Computed values

Calculations on the (11-1) surface of Pd5B (space group P21/c) with r²SCAN yield an E_surf of 1.62 J m-2.